Calculated properties

PbW2O8 [P2/c] | HSE06 | lattice thermal conductivity along a at 300 K by the Boltzmann equation in HSE06: 6.25 W/(m K) | lattice thermal conductivity along b at 300 K by the Boltzmann equation in HSE06: 4.86 W/(m K) | lattice thermal conductivity along c at 300 K by the Boltzmann equation in HSE06: 6.10 W/(m K) | free path beyond which half of the heat is carried at 300 K by the Boltzmann equation in HSE06: 58.4 nm | mean lattice thermal conductivity with one isotope of each element at 300 K by the Boltzmann equation in HSE06: 5.50 W/(m K) | share of the heat-carrying phonons' scattering that is by four-phonon collisions at 300 K by the Boltzmann equation in HSE06: 4.6 %
Ti2Mg3O7 [Cmc2_1] | DD-r2SCANH | computed band gap: 5.27 eV
Al3Ag5 [C2/m] | r2SCAN | width of the hyperbolic range of photon energy: 0.00 eV | chroma C*: 3 | lightness L*: 88 | redness a*: -2 | yellowness b*: 2 | least plasma energy over polarisations: 6.38 eV
AlCaGe2 [P-3m1] | r2SCAN | shear modulus: 41 GPa | Young's modulus: 100 GPa
Ga3PdDy2 [Cm] | isotropic Eliashberg theory in r2SCAN | superconducting temperature by isotropic Eliashberg theory: 0.4 K
Pt6SrAs2 [Pa-3] | r2SCAN | ratio of the second-greatest to the greatest of the three principal plasma energies: 1 | share of sunlight that a flat surface absorbs: 43 % | transmittance of daylight through a film 10 nm thick: 26 % | plasmonic quality −ε1/ε2 at 532 nm: 0.03 | reflectance at 532 nm: 51 % | contrast of the reflectance between polarisations at 532 nm: 0 points
ilmenite-type SnZnO3 | r2SCANh | energy of formation: -1.73 eV/atom
IrAcI [R-3m] | rev-vdW-DF2 | volume: 33.9 Å³/atom
Sr4As2O [I4/mmm] | HSE06 | volume: 27.4 Å³/atom
CuPd2Zr [Pmmn], spin-orbit: if heavy | r2SCAN | logarithmic mean energy of the phonons that couple in r2SCAN, with any correction for spin-orbit coupling: 15.2 meV | product of λ and the phonons' mean square energy: 66 meV²
P4S3 [Pnma] | HSE06+D3 | energy of formation: -0.12 eV/atom; vs experimental value: P4S3 (orthorhombic, Pnma): formation enthalpy = -0.2286 eV/atom (298 K)
Sn3Mg2O8 (10-10) surface [P6_3mc] | r2SCAN+U | ionization energy: 7.09 eV